Calculated properties

Within rev-vdW-DF2, AuHO in P-1 is found to have a density of electronic states g(E) within roughly 0.2 eV on either side of the Fermi level of 0.450 states/eV per atom, a polycrystalline shear modulus in the Voigt-Reuss-Hill approximation of 19.34 GPa, an isotropic Young's modulus in the Voigt–Reuss–Hill (VRH) scheme of 51.31 GPa and a Poisson's ratio (Hill) of 0.327.

Within WC, Ir4Mg3Si in I4/mmm, tetragonal is found to have a density of electronic states g(E) within roughly 0.2 eV on either side of the Fermi level of 0.347 states/eV per atom.

α-tantalum hemicarbide (under biaxial strain of +3% in the (11-20) plane, other dimensions fixed) was studied in r2SCAN meta-GGA, where its density of electronic states g(E) within roughly 0.2 eV on either side of the Fermi level equals 0.237 states/eV per atom, its energy difference ΔE with respect to the unstrained lattice equals 46.88 meV/atom and its mean in-plane normal stress in the tension-positive convention equals 16.85 GPa.

Zr3NiO in Cmcm, orthorhombic (-0.5% strain applied along the [100] axis) was studied in DFT (PBEsol), where its density of electronic states g(E) within roughly 0.2 eV on either side of the Fermi level equals 0.667 states/eV per atom, its energy difference ΔE with respect to the unstrained lattice equals 0.270 meV/atom and its axial stress under uniaxial loading (tensile positive) equals -1.121 GPa.

Sc2IrCo in P4/mmm, tetragonal was studied in DFT-LDA (remark: doubtful: the smearing may have much effect on the result), where its density of electronic states g(E) within roughly 0.2 eV on either side of the Fermi level equals 0.434 states/eV per atom, its mean Fermi speed equals 4.149 10⁵ m/s and its largest local magnetic moment (spin contribution) equals 0.000 Bohr magnetons.

Within vdW-DF-C09, Ir2CuZn5 in I4/mmm, tetragonal is found to have a density of electronic states g(E) within roughly 0.2 eV on either side of the Fermi level of 0.378 states/eV per atom.

Within r2SCAN meta-GGA, Y4Co2InGa3 in Cm is found to have a density of electronic states g(E) within roughly 0.2 eV on either side of the Fermi level of 0.780 states/eV per atom.

Ti2IrAl5 in C2/m, monoclinic was studied in DFT (PBEsol), where its density of electronic states g(E) within roughly 0.2 eV on either side of the Fermi level equals 0.536 states/eV per atom.

Mn5Ge in R32 was studied in r2SCAN meta-GGA (remark: not the ground state), where its density of electronic states g(E) within roughly 0.2 eV on either side of the Fermi level equals 0.579 states/eV per atom, its spin polarization ratio near the Fermi energy equals -22.21 % and its largest local magnetic moment (spin contribution) equals 3.670 Bohr magnetons.

Within SCAN+rVV10, Cr2AsTe6 in P-31m, trigonal is found to have a density of electronic states g(E) within roughly 0.2 eV on either side of the Fermi level of 0.498 states/eV per atom, a spin polarization ratio near the Fermi energy of 1.27 % and a largest local magnetic moment (spin contribution) of 2.978 Bohr magnetons.

La4Rh2Cu3Au in Cm, monoclinic was studied in MGGAC, where its density of electronic states g(E) within roughly 0.2 eV on either side of the Fermi level equals 0.609 states/eV per atom.

AuRh7 in Fm-3m, cubic was studied in DFT (PBEsol), where its density of electronic states g(E) within roughly 0.2 eV on either side of the Fermi level equals 1.618 states/eV per atom, its polycrystalline shear modulus in the Voigt-Reuss-Hill approximation equals 136.6 GPa, its isotropic Young's modulus in the Voigt–Reuss–Hill (VRH) scheme equals 351.7 GPa, its elastic stiffness constant C11 equals 410.4 GPa, its elastic stiffness constant C12 equals 209.1 GPa and its elastic stiffness constant C44 equals 167.5 GPa.